Computed values

With optB88-vdW//rev-vdW-DF2, we obtain for *HCHO → *CH<sub>2</sub> + *O over Ir(111) (remark: the same calculation in rev-vdW-DF2 missed its lab check) an activation barrier from the adsorbed reactant of 0.95 eV and an energy of the transition state relative to the gas-phase reactant of -0.08 eV.

Calculations on Mo((CH3)3CN)2(N(CH3)2)2 adsorbed on Mo(110) precovered with 4.6 H per nm² (1.75 nm² cell) with rev-vdW-DF2 (remark: this method missed its lab check on clean surfaces) yield an adsorption energy (negative if bound) of -4.60 eV and a change in adsorption energy from the clean surface (positive if weaker) of 0.08 eV.

Calculations on an O atom (of a hydroxyl; neighbours In at 2.10 Å (which has 6 O), In at 2.23 Å (4 O); H at 0.974 Å; 0.97 Å from the defect) at interstitial H (charge -1; as a hydroxyl; nearest metals In at 2.6 Å, In at 2.7 Å, In at 2.9 Å, Ga at 3.1 Å and In at 3.3 Å) in InGaZnO<sub>4</sub> in a low-density amorphous state at 5.53 g/cm³ with LAK ΔSCF on r2SCAN geometries (remark: a learned potential made the glass; metals trap two of the electrons, and in HSE06 such forms are almost never as stable as charge +1; without the cell's charged background, about 0.2 eV higher per unit of positive charge) yield a core-level O 1s binding-energy shift (relative to its element's mean in the defect-free film) of 0.47 eV.

With r2SCAN+rVV10, we obtain for a rutile cell of 16 TiO<sub>2</sub> formula units with 2 Ti replaced with Al and 1 O atom removed (lowest arrangement found, (101) film at -1% biaxial strain, space group P1, the ideal rutile cell's axes) (remark: not checked against measurements; the rutile cell can't hold a distortion that may lower it; for one orientation of the dopants; undoped rutile TiO2 comes out much too soft; includes local shifts around the defects) a mean polar displacement of Ti along a of 0.033 Å, a mean polar displacement of Ti along b of 0.033 Å and a mean polar displacement of Ti along c of 0.001 Å.

With rev-vdW-DF2, we obtain for SiF<sub>3</sub>N(CH<sub>3</sub>)<sub>2</sub>* on Si-terminated t-WSi<sub>2</sub>(112) a shortest bond from adsorbate N to surface Si of 2.12 Å, a C-N bond length within the adsorbate of 1.50 Å, a N-Si bond length within the adsorbate of 1.77 Å and a longest Si-F bond length within the adsorbate of 1.59 Å.

With DFT (r2SCAN), we obtain for the hydrogen-gallium pair (H<sub>i</sub>–Ga<sub>Al</sub>) in wurtzite AlN [P6<sub>3</sub>mc] (charge +1) a Bader charge of N (one atom 1.0 Å from the defect's centre) of -1.78 e, a Bader charge of N (mean over 2 atoms 2.4 Å from the defect's centre) of -2.20 e, a Bader charge of Al (mean over 2 atoms 2.5 Å from the defect's centre) of 2.42 e, a Bader charge of N (one atom 2.7 Å from the defect's centre) of -2.40 e, a Bader charge of N (one atom 2.8 Å from the defect's centre) of -2.21 e and a Bader charge of Al (one atom 2.8 Å from the defect's centre) of 2.40 e.

Calculations on silicon at the titanium position (Si<sub>Ti</sub>) in cubic SrTiO<sub>3</sub> [Pm-3m] with hybrid DFT (HSE06) yield a distance from the Si atom to its nearest neighbour, O (charge +2) of 1.68 Å, a displacement of the Si atom from the lattice site (charge +2) of 0.29 Å, a distance from the Si atom to its nearest neighbour, O (charge 0) of 1.84 Å and a displacement of the Si atom from the lattice site (charge 0) of 0.00 Å.

Calculations on interstitial Li in amorphous TiO<sub>2</sub> (charge +1, Fermi level at mid-gap, mean over cells' lowest sites) with DD-PBE0 on r2SCAN geometries (remark: not checked against measurements; a learned potential made the glass) yield a solution energy (against a free Li atom) of -5.27 eV.

Calculations on a C atom (in C2H5Zn; bonded to 3 H and C) of the adsorbed product of the step N-H* + ZnEt2 → N-ZnEt* + C2H6 on β-Si<sub>3</sub>N<sub>4</sub>(0001) surface with 6.0 NH<sub>2</sub> and 6.0 NH groups per nm² (coverage 0.67 per nm²) with r2SCAN ΔSCF on r2SCAN+rVV10 geometries (remark: its lab check passed, but had no case like this; the product may have lower forms) yield a core-level C 1s binding energy (from the vacuum level of the adsorbate-free surface, calibrated to one measured line) of 288.75 eV.

With transition-state theory on PBE0-D3(BJ), we obtain for the gas-phase reaction VO(OiPr)3 → V(O)H(OiPr)2 + Me2CO (remark: not checked against measurements) a log10 of the high-pressure rate constant in s⁻¹ (200 °C) of -8.5, a log10 of the high-pressure rate constant in s⁻¹ (300 °C) of -4.5 and a log10 of the high-pressure rate constant in s⁻¹ (400 °C) of -1.6.

Calculations on Gd on Ge's site in zinc-blende GeSi [F-43m] with hybrid DFT (HSE06) yield a distance from the Gd atom to its nearest neighbour, Si (charge +1) of 2.72 Å, a displacement of the Gd atom from the lattice site (charge +1) of 1.16 Å, a distance from the Gd atom to its nearest neighbour, Si (charge 0) of 2.72 Å, a displacement of the Gd atom from the lattice site (charge 0) of 1.11 Å, a distance from the Gd atom to its nearest neighbour, Si (charge -1) of 2.74 Å and a displacement of the Gd atom from the lattice site (charge -1) of 1.09 Å.

With RPBE//r2SCAN+rVV10, we obtain for the etch step (*C)3SiF + HF(g) → (*C)2SiF2 + *CH (HF breaking the Si-C back bond) on H-terminated 4H-SiC(0001) (one H per surface Si atom) (0.98 nm² cell) (remark: not checked against measurements; on the hexagonally stacked one of this polytype's two terraces) an adsorption energy before reaction (negative if bound) of -0.08 eV and a reaction energy (from the separated reactants to the product) of 1.41 eV.

Calculations on an atomic F overlayer on Si-terminated RhSi(011) in the MnP structure, with axes b < a < c (1.58 nm² cell) with rev-vdW-DF2 (remark: not checked against measurements; the surface itself rearranges; may be far too high, as forms that rebuild the surface were set aside) yield a mean formation energy per adsorbate (12.6 per nm², against F2(g)) of -3.59 eV, a mean formation energy per adsorbate (17.7 per nm², against F2(g)) of -3.35 eV and a mean formation energy per adsorbate (18.9 per nm², against F2(g)) of -3.29 eV.

Calculations on the removal of one surface atom as SiCl(g) on originally adsorbate-free Si(100) with buckled dimer rows in p(2×2) order, with 3.4 Cl nm⁻² added by adsorption (1.18 nm² cell) with HSE06//r2SCAN+rVV10 (remark: not checked against measurements; an upper bound) yield a removal energy (at the easiest site found, with any ligands taken from the surface) of 5.85 eV.

Calculations on tetragonal (P42/nmc) ZrO2 with Tb on 6.25% of the cation sites and compensating vacancies on 1.56% of the O sites (stress-free, one quasi-random Zr30Tb2O63 cell) with DFT (r2SCAN) (remark: not checked against measurements) yield a shortest edge of the pseudocubic cell of 5.112 Å, a middle edge of the pseudocubic cell of 5.119 Å and a longest edge of the pseudocubic cell of 5.211 Å.

With rev-vdW-DF2//r2SCAN+rVV10, we obtain for the reaction [C2H3O2]* + Ti(NMe2)4 → NMe2* + [C2H3O2]Ti(NMe2)3 (Ti(NMe2)4 = tetrakis(dimethylamido)titanium) at a full inhibitor layer of acetic acid (bound by AcOH + OH* → C2H3O2* + H2O; 3.4 per nm²) on non-crystalline SiO<sub>2</sub> with 4.1 surface OH groups per square nanometer (1.45 nm² cell) (remark: not checked against measurements; one patch of a glass that a learned potential made; the slab has a lower form) a reaction energy (from the separated reactants to the adsorbed products) of -0.01 eV.